{"formula": "La2Y3GaSe4", "sg": "Cm", "xc": "r²SCAN", "density of states within about 0.4 eV of the Fermi level [states/eV per atom]": 0.364}
{"formula": "BaIrPdO6", "sg": "P312", "case": "neutral H interstitial, 27-atom cell, from the pure elements", "xc": "HSE", "remark": "doubtful: it includes the strain energy of another functional's geometry", "formation energy [eV]": -1.46}
{"formula": "TiTaV2Ge2", "sg": "P4mm", "case": "substitutional Sc on the Ta site, 1 in 4", "xc": "HSE", "substitution energy [eV]": -0.46}
{"formula": "YbPtGe", "sg": "Pnma", "case": "(001) surface plane, 7.4 Å film", "xc": "HSE", "work function [eV]": 3.06}
{"formula": "Y2TiNbSi2", "sg": "P-4m2", "xc": "r²SCAN", "remark": "doubtful", "spin polarisation near the Fermi level [%]": 19.21}
{"formula": "Ti4SiN2", "sg": "Cmcm", "case": "neutral N interstitial, 42-atom cell, from the pure elements", "xc": "HSE", "remark": "doubtful: it includes the strain energy of another functional's geometry", "formation energy [eV]": -0.49}
{"formula": "Hf2ZrIrAu2Al3", "sg": "Amm2", "case": "(010) surface plane, 11.6 Å film", "xc": "WC", "density of states within about 0.2 eV of the Fermi level [states/eV per atom]": 0.559}
{"formula": "K2ScInO4", "sg": "P2/m", "xc": "HSE", "calculated band gap [eV]": 4.48}
{"formula": "YAg8", "sg": "I4/mmm", "case": "(101) surface plane, 7.6 Å film", "xc": "SCAN+rVV10", "work function [eV]": 4.12}
{"formula": "Ga2TeSe", "sg": "P6_3mc", "case": "substitutional Sb on the Te site, under +0.8% of biaxial strain in the (0001) plane, 12.5% Sb", "xc": "rev-vdW-DF2", "calculated gap between filled and empty levels [eV]": 0.000}
{"formula": "TaW3S2Se6", "sg": "P-6m2", "case": "neutral S interstitial, 48-atom cell, from the pure elements", "xc": "r²SCAN", "remark": "doubtful: it includes the strain energy of another functional's geometry", "formation energy [eV]": 2.04}
{"formula": "ThOHCl", "sg": "R-3m", "case": "sheet, 1 layer", "xc": "r²SCAN", "remark": "doubtful: it includes the strain energy of another functional's geometry", "formation energy [eV/atom]": -2.58}
{"formula": "Ti4GaC3 MAX phase", "case": "substitutional Nb on the Ti site (3-fold site), 3.12% Nb", "xc": "GGA-PBEsol", "density of states within about 0.4 eV of the Fermi level [states/eV per atom]": 0.265}
{"formula": "NaSr3PbB3N6", "sg": "R-3m", "xc": "mTASK", "hole mass (harmonic mean over directions) [m_e]": 0.734}
{"formula": "TiMnFe4", "sg": "F-43m", "case": "neutral Ti vacancy, 24-atom cell", "xc": "TM", "remark": "doubtful", "density of states within about 0.4 eV of the Fermi level [states/eV per atom]": 0.981, "spin polarisation near the Fermi level [%]": 12.36, "net spin moment of the cell [μB]": 39.61, "largest spin moment on one atom [μB]": 3.325}
{"formula": "BaSrTe2", "sg": "P4/mmm", "case": "(110) surface, 13.6 Å film", "xc": "HSE", "mean distance to the nearest neighbour [Å]": 3.375, "distance between the film's outermost nuclei [Å]": 10.54, "shortest distance between two atoms [Å]": 3.281}
{"formula": "Nb4InC2P", "sg": "P-6m2", "case": "(11-20) surface plane, 6.4 Å film", "xc": "GGA-PBEsol", "work function [eV]": 3.88}
{"formula": "La3Ag3Ga6AlIn2", "sg": "F222", "xc": "r²SCAN", "density of states within about 0.4 eV of the Fermi level [states/eV per atom]": 0.263, "energy of mixing from LaAgGa2Al and LaAgGa2In in the I-4m2 structure [meV/atom]": 0.325}
{"formula": "Ca2Mg2CuP3", "sg": "P6_3/mmc", "case": "neutral P-on-Cu antisite defect, 48-atom cell", "xc": "RS-DDH", "calculated widest gap near the Fermi level [eV]": 0.730, "calculated gap between filled and empty levels [eV]": 0.730}
{"formula": "TiNi4", "sg": "I4/m", "case": "(110) surface plane, 11.9 Å film", "xc": "r2SCAN+rVV10", "surface energy [J/m2]": 3.01}
{"formula": "Li2ZrF6", "sg": "P-31m", "case": "(10-10) surface, 12.9 Å film", "xc": "GGA-PBEsol", "ionization potential [eV]": 8.79}
{"formula": "Sc3Si2", "sg": "P4/mbm", "xc": "BEEF-vdW", "density of states within about 0.4 eV of the Fermi level [states/eV per atom]": 0.920}
{"formula": "AgCu6", "sg": "I4/mmm", "case": "substitutional Pt on the Ag site, 1 in 5", "xc": "WC", "density of states within about 0.4 eV of the Fermi level [states/eV per atom]": 0.283}
{"formula": "InAl3N4", "sg": "R3m", "xc": "HSE", "calculated widest gap near the Fermi level [eV]": 2.541, "calculated gap between filled and empty levels [eV]": 2.541}
{"formula": "Ag2AlAsS4", "sg": "P1", "xc": "GGA-PBEsol", "lattice constant a [Å]": 5.026, "lattice constant b [Å]": 5.966, "lattice constant c [Å]": 6.432}
{"formula": "YAuCuIn", "sg": "F-43m", "case": "(110) surface plane, 4.8 Å film", "xc": "r²SCAN", "work function [eV]": 3.73}
{"formula": "Zr5C4N", "sg": "Immm", "case": "(010) surface, 7.0 Å film", "xc": "r2SCAN+SOC", "remark": "doubtful: it includes the strain energy of another functional's geometry", "surface energy [J/m2]": 1.71}
{"formula": "LaO3", "sg": "Cmcm", "xc": "GGA-PBEsol", "density of states within about 0.2 eV of the Fermi level [states/eV per atom]": 0.172, "shear modulus (Hill average) [GPa]": 34.85, "Young's modulus (Hill average) [GPa]": 94.42, "Poisson's ratio (Hill average)": 0.355, "longitudinal speed of sound in a polycrystal [km/s]": 5.111, "transverse speed of sound in a polycrystal [km/s]": 2.425}
{"formula": "CoCu6Al3", "sg": "P3m1", "case": "substitutional Li on the Cu site (site 5 of 6), 16.7% Li", "xc": "HSEsol", "density of states within about 0.4 eV of the Fermi level [states/eV per atom]": 0.244, "spin polarisation near the Fermi level [%]": -10.63, "net spin moment of the cell [μB]": 1.533, "largest spin moment on one atom [μB]": 1.727}
{"formula": "nickel monoaluminide (NiAl)", "sg": "I4_1/amd", "case": "substitutional Ga on the Al site, 1 in 18", "xc": "HSE", "density of states within about 0.4 eV of the Fermi level [states/eV per atom]": 0.174}
{"formula": "Ag5Cu3", "sg": "I4mm", "xc": "OFR2", "calculated band gap [eV]": 0.00}
{"formula": "SnMoS3Se", "sg": "C2/m", "case": "sheet, 2 layers", "xc": "r²SCAN", "work function [eV]": 5.93}